Al$_2$O$_3$/Si(001) interface with a nearby oxygen vacancy, depth 6.7 Å in a-Al$_2$O$_3$ from interface 2, the lower face of Si(001), with 3 Al nearest neighbours / HSE (remark: one site in one model; this method missed its lab check) / isotropic Al-27 hyperfine coupling constant of the atom with the largest spin density, charge state +1 526.4 MHz
product complex for the gas-phase ligand-exchange reaction RuF5 + SiCl4 → RuClF4 + SiCl3F, S = 3/2 / PBE0-D3(BJ)//ωB97X-D3(BJ) (remark: not checked against measurements) / H$_{rel}$ (298 K, separated reactants as zero) -147.2 kJ/mol
Al$_3$Cu$_2$ in P-3m1, freestanding 1.43-nm-thick (11-20)-oriented thin film, at 300 K, for charge transport in the [0001] direction in a slab of 7 atomic planes / RPBE on rescaled r²SCAN geometries (remark: not checked against measurements) / conductance per unit width in the ballistic limit 9.37 G₀/nm / ballistic conductance normalised to cross-sectional area 0.496 ×10¹⁵ S/m² / ballistic conductance per area normalized to the bulk value 0.809 / relative conductivity σ/σ$_{bulk}$ (constant-τ approximation, same τ for both) 0.670
amorphous oxide of In and Ga in the atomic ratio 1:5, Ga atom (with a share of the trapped electrons; neighbours O at 1.90, 1.92 and 1.98 Å; nearest metal Ga at 2.54 Å; 2.54 Å from the defect) at interstitial H (charge -1; as a hydroxyl; nearest metals Ga at 2.4 Å, Ga at 2.5 Å, Ga at 2.5 Å, Ga at 2.7 Å and Ga at 2.8 Å) / r²SCAN (remark: such values missed their lab check; a learned potential made the glass; metals trap two of the electrons, and in HSE06 such forms are almost never as stable as charge +1) / NQCC C_Q for Ga-71 39.4 MHz / asymmetry η$_Q$ of the quadrupole coupling tensor 0.38
pristine Al-O bond near the interface of non-crystalline Al$_2$O$_3$ on SnO(001), 0.4 Å into the amorphous Al2O3 from interface 1, total charge 0, reaction: Al-O + H2 → Al-H + H-O / r²SCAN+rVV10 (remark: one path at one site in one model; an end point may not be fully relaxed; may include a change elsewhere in the stack; not checked against measurements) / E$_{IS}$ − E(site⁰) − E(H$_2$, gas) 0.90 eV / transition-state energy relative to the isolated neutral site and gas-phase H$_2$ 1.21 eV
h-boron nitride, beryllium-on-boron substitution adjacent to a boron-site vacancy, at the measured lattice, charge -1, spin 1/2, about C1 symmetry, nucleus: B with 3 N at 1.39 to 1.44 Å, 1.41 Å from the atom with the most spin / PBEsol on HSE06 geometries / isotropic ¹¹B hyperfine coupling constant -7.68 MHz / A$_{dip}$(¹¹B) (A∥ = A$_{iso}$ + 2A_dip) 5.21 MHz / ¹¹B nuclear quadrupole coupling eQV_zz/h 3.41 MHz / site spin magnetisation (Voronoi-cell integration) 0.007 electrons
hydroxylated hexagonal La2O3(0001), with 10.0 OH per nm², Ta atom (in C6H18N3Ta; bonded to 3 N, and to 3 O of the surface) of the adsorbed product of the step O-H* + O-Ta(NMe2)4* → (O)2Ta(NMe2)3* + HNMe2 (earlier: Ta(NMe2)5 binds at O-H and loses NMe2 as HNMe2), coverage 0.83 per nm² / PBEsol ΔSCF on r²SCAN+rVV10 geometries (remark: not checked against measurements; one of several forms of this termination; the surface is metastable, as it has a lower form; the product may have lower forms; a little less sure, as it converged slowly; less sure for a transition metal in a compound) / Ta 4f7/2 binding energy shift with respect to the Ta atom bonded to 5 N in Ta(NMe2)5 vapour -1.25 eV
clean rutile GeO$_2$(110), ordered monolayer of the thiol C6H6S (R-SH → RS* + H*, R = phenyl, H* on a surface anion), 4.2 molecules/nm², 3 per cell / BEEF-vdW on rev-vdW-DF2 geometries (remark: this kind of calculation missed its lab check; sensitive to the slab's thickness; such changes were mostly too negative; not every molecule is bonded to the surface; protons moved, so the layer isn't quite the equation's product) / work function shift relative to the uncoated surface, from the vacuum potential step in the absence of band bending -1.45 eV